Simulation summary

potassium hydrogen selenite (KHSeO₃) in P-1, No. 2 by r²SCAN shifted to the HSE06 gap -> absorption threshold for vertical transitions at α = 1 μm⁻¹ 5.98 eV, calculated blueshift of the absorption onset from the bandgap 0.19 eV, absorption threshold for vertical transitions at α = 10 μm⁻¹ 6.29 eV, α at 589 nm (direct transitions only) 0.00 per μm, η_max of an ideal 0.5 μm thick solar cell (direct transitions only) 0.0 %
Li₂ZnSnS₄ in Pc, No. 7 by r²SCAN shifted to the HSE06 gap -> absorption threshold for vertical transitions at α = 1 μm⁻¹ 3.41 eV, calculated blueshift of the absorption onset from the bandgap 0.04 eV, absorption threshold for vertical transitions at α = 10 μm⁻¹ 3.86 eV, α at 589 nm (direct transitions only) 0.00 per μm, η_max of an ideal 0.5 μm thick solar cell (direct transitions only) 1.7 %
BaCaZnSe₃ in Cmcm, No. 63 by r²SCAN+rVV10 shifted to the HSE06 gap -> absorption threshold for vertical transitions at α = 1 μm⁻¹ 3.09 eV, calculated blueshift of the absorption onset from the bandgap 0.40 eV, absorption threshold for vertical transitions at α = 10 μm⁻¹ 4.09 eV, α at 589 nm (direct transitions only) 0.00 per μm, η_max of an ideal 0.5 μm thick solar cell (direct transitions only) 3.5 %
C₆H₁₄ClNO₅ in P2₁, No. 4 by r²SCAN+rVV10 shifted to the HSE06 gap -> absorption threshold for vertical transitions at α = 1 μm⁻¹ 7.44 eV, calculated blueshift of the absorption onset from the bandgap 0.04 eV, absorption threshold for vertical transitions at α = 10 μm⁻¹ 7.94 eV, α at 589 nm (direct transitions only) 0.00 per μm, η_max of an ideal 0.5 μm thick solar cell (direct transitions only) 0.0 %
Cs₃AcBi₂O₆ in P-3m1, No. 164 by r²SCAN+rVV10 shifted to the HSE06 gap -> absorption threshold for vertical transitions at α = 1 μm⁻¹ 4.16 eV, calculated blueshift of the absorption onset from the bandgap 0.22 eV, absorption threshold for vertical transitions at α = 10 μm⁻¹ 4.18 eV, α at 589 nm (direct transitions only) 0.00 per μm, η_max of an ideal 0.5 μm thick solar cell (direct transitions only) 0.0 %
Li₂PbHfF₈ in I-4, No. 82 by r²SCAN shifted to the HSE06 gap + spin-orbit coupling -> absorption threshold for vertical transitions at α = 1 μm⁻¹ 6.63 eV, calculated blueshift of the absorption onset from the bandgap 0.05 eV, absorption threshold for vertical transitions at α = 10 μm⁻¹ 6.63 eV, α at 589 nm (direct transitions only) 0.00 per μm, η_max of an ideal 0.5 μm thick solar cell (direct transitions only) 0.0 %
CsMnScCl6 in P312 by r²SCAN+U+rVV10 shifted to the HSE06 gap -> absorption threshold for vertical transitions at α = 1 μm⁻¹ 4.68 eV, calculated blueshift of the absorption onset from the bandgap 0.03 eV, absorption threshold for vertical transitions at α = 10 μm⁻¹ 5.76 eV, α at 589 nm (direct transitions only) 0.00 per μm, η_max of an ideal 0.5 μm thick solar cell (direct transitions only) 0.0 %
K₂ThTe₃O₁₂ in Pnma, No. 62 by r²SCAN shifted to the HSE06 gap -> absorption threshold for vertical transitions at α = 1 μm⁻¹ 4.02 eV, calculated blueshift of the absorption onset from the bandgap 0.36 eV, absorption threshold for vertical transitions at α = 10 μm⁻¹ 4.93 eV, α at 589 nm (direct transitions only) 0.00 per μm, η_max of an ideal 0.5 μm thick solar cell (direct transitions only) 0.0 %
KTl₃(SeO₃)₂ in C2/m, No. 12 by r²SCAN shifted to the HSE06 gap -> absorption threshold for vertical transitions at α = 1 μm⁻¹ 3.76 eV, calculated blueshift of the absorption onset from the bandgap 0.10 eV, absorption threshold for vertical transitions at α = 10 μm⁻¹ 4.34 eV, α at 589 nm (direct transitions only) 0.00 per μm, η_max of an ideal 0.5 μm thick solar cell (direct transitions only) 0.4 %
C₅H₅BO₄ in P2₁/c, No. 14 by r²SCAN+rVV10 shifted to the HSE06 gap -> absorption threshold for vertical transitions at α = 1 μm⁻¹ 3.51 eV, calculated blueshift of the absorption onset from the bandgap 0.01 eV, absorption threshold for vertical transitions at α = 10 μm⁻¹ 3.68 eV, α at 589 nm (direct transitions only) 0.00 per μm, η_max of an ideal 0.5 μm thick solar cell (direct transitions only) 1.2 %
C₁₀H₁₆N₄O₂ in P-1, No. 2 by r²SCAN+rVV10 shifted to the HSE06 gap -> absorption threshold for vertical transitions at α = 1 μm⁻¹ 5.35 eV, calculated blueshift of the absorption onset from the bandgap 0.02 eV, absorption threshold for vertical transitions at α = 10 μm⁻¹ 5.39 eV, α at 589 nm (direct transitions only) 0.00 per μm, η_max of an ideal 0.5 μm thick solar cell (direct transitions only) 0.0 %
C15H17O4P in P21 by r²SCAN+rVV10 shifted to the HSE06 gap -> absorption threshold for vertical transitions at α = 1 μm⁻¹ 3.95 eV, calculated blueshift of the absorption onset from the bandgap 0.23 eV, absorption threshold for vertical transitions at α = 10 μm⁻¹ 4.00 eV, α at 589 nm (direct transitions only) 0.00 per μm, η_max of an ideal 0.5 μm thick solar cell (direct transitions only) 0.0 %
PbV(OH)₂F₃ in P-1, No. 2 by r²SCAN+U+rVV10 shifted to the HSE06 gap -> absorption threshold for vertical transitions at α = 1 μm⁻¹ 4.75 eV, calculated blueshift of the absorption onset from the bandgap 1.33 eV, absorption threshold for vertical transitions at α = 10 μm⁻¹ 5.54 eV, α at 589 nm (direct transitions only) 0.00 per μm, η_max of an ideal 0.5 μm thick solar cell (direct transitions only) 0.4 %
MgMn5Br12 in C2/m by r²SCAN+U+rVV10 shifted to the HSE06 gap -> absorption threshold for vertical transitions at α = 1 μm⁻¹ 4.88 eV, calculated blueshift of the absorption onset from the bandgap 0.78 eV, absorption threshold for vertical transitions at α = 10 μm⁻¹ 5.53 eV, α at 589 nm (direct transitions only) 0.00 per μm, η_max of an ideal 0.5 μm thick solar cell (direct transitions only) 0.0 %
Rb3RhF6 in C2/m by r²SCAN shifted to the HSE06 gap -> absorption threshold for vertical transitions at α = 1 μm⁻¹ 4.80 eV, calculated blueshift of the absorption onset from the bandgap 0.09 eV, absorption threshold for vertical transitions at α = 10 μm⁻¹ 8.07 eV, α at 589 nm (direct transitions only) 0.00 per μm, η_max of an ideal 0.5 μm thick solar cell (direct transitions only) 0.0 %
C₇H₆Cl₂N₂S in P-1, No. 2 by r²SCAN+rVV10 shifted to the HSE06 gap -> absorption threshold for vertical transitions at α = 1 μm⁻¹ 4.34 eV, calculated blueshift of the absorption onset from the bandgap 0.18 eV, absorption threshold for vertical transitions at α = 10 μm⁻¹ 4.44 eV, α at 589 nm (direct transitions only) 0.00 per μm, η_max of an ideal 0.5 μm thick solar cell (direct transitions only) 0.0 %
bismuth titanate (Bi₄Ti₃O₁₂) in C2/m, No. 12 by r²SCAN shifted to the HSE06 gap + spin-orbit coupling -> absorption threshold for vertical transitions at α = 1 μm⁻¹ 4.00 eV, calculated blueshift of the absorption onset from the bandgap 1.05 eV, absorption threshold for vertical transitions at α = 10 μm⁻¹ 4.37 eV, α at 589 nm (direct transitions only) 0.00 per μm, η_max of an ideal 0.5 μm thick solar cell (direct transitions only) 0.1 %
KLiTcBr₆ in P-31c, No. 163 by r²SCAN+rVV10 shifted to the HSE06 gap -> absorption threshold for vertical transitions at α = 1 μm⁻¹ 2.92 eV, calculated blueshift of the absorption onset from the bandgap 0.05 eV, absorption threshold for vertical transitions at α = 10 μm⁻¹ 3.06 eV, α at 589 nm (direct transitions only) 0.00 per μm, η_max of an ideal 0.5 μm thick solar cell (direct transitions only) 5.5 %
lutetium oxysulfate (Lu₂O₂(SO₄)) in C2/c, No. 15 by r²SCAN shifted to the HSE06 gap -> absorption threshold for vertical transitions at α = 1 μm⁻¹ 7.34 eV, calculated blueshift of the absorption onset from the bandgap 0.07 eV, absorption threshold for vertical transitions at α = 10 μm⁻¹ 7.54 eV, α at 589 nm (direct transitions only) 0.00 per μm, η_max of an ideal 0.5 μm thick solar cell (direct transitions only) 0.0 %
Rb6ICl5 in C2/m by r²SCAN+rVV10 shifted to the HSE06 gap -> absorption threshold for vertical transitions at α = 1 μm⁻¹ 5.54 eV, calculated blueshift of the absorption onset from the bandgap 0.07 eV, absorption threshold for vertical transitions at α = 10 μm⁻¹ 6.56 eV, α at 589 nm (direct transitions only) 0.00 per μm, η_max of an ideal 0.5 μm thick solar cell (direct transitions only) 0.0 %
Rb2PdBrCl3 in Amm2 by r²SCAN+rVV10 shifted to the HSE06 gap -> absorption threshold for vertical transitions at α = 1 μm⁻¹ 4.11 eV, calculated blueshift of the absorption onset from the bandgap 1.19 eV, absorption threshold for vertical transitions at α = 10 μm⁻¹ 4.29 eV, α at 589 nm (direct transitions only) 0.00 per μm, η_max of an ideal 0.5 μm thick solar cell (direct transitions only) 0.6 %
BaSnV₂O₈ in C2/m, No. 12 by r²SCAN shifted to the HSE06 gap -> absorption threshold for vertical transitions at α = 1 μm⁻¹ 5.12 eV, calculated blueshift of the absorption onset from the bandgap 0.28 eV, absorption threshold for vertical transitions at α = 10 μm⁻¹ 5.22 eV, α at 589 nm (direct transitions only) 0.00 per μm, η_max of an ideal 0.5 μm thick solar cell (direct transitions only) 0.0 %
CaPbTeO₆ in P312, No. 149 by r²SCAN shifted to the HSE06 gap -> absorption threshold for vertical transitions at α = 1 μm⁻¹ 3.77 eV, calculated blueshift of the absorption onset from the bandgap 0.40 eV, absorption threshold for vertical transitions at α = 10 μm⁻¹ 4.51 eV, α at 589 nm (direct transitions only) 0.00 per μm, η_max of an ideal 0.5 μm thick solar cell (direct transitions only) 0.5 %
Na₃LuBr₆ in P-31c, No. 163 by r²SCAN+rVV10 shifted to the HSE06 gap -> absorption threshold for vertical transitions at α = 1 μm⁻¹ 5.88 eV, calculated blueshift of the absorption onset from the bandgap 0.04 eV, absorption threshold for vertical transitions at α = 10 μm⁻¹ 5.96 eV, α at 589 nm (direct transitions only) 0.00 per μm, η_max of an ideal 0.5 μm thick solar cell (direct transitions only) 0.0 %